First-principles data

formula, case, method, remark, minimum W–W distance within the cluster [Å], d_min(Si_surf) [Å], "net atomic charge summed over the cluster, Bader method [e]", sum of the Hirshfeld spin moments of the cluster atoms [μ_B], "binding energy of the cluster to the surface, relative to the free cluster in the same frozen geometry (positive if bound) [eV]"
5-atom W cluster on bare C54-TiSi2(001), most stable three-dimensional or standing geometry, r²SCAN+rVV10, "the thin slab distorts; the surface is metastable, as it has a lower form", 2.46, 2.43, -0.64, 0.0, 16.31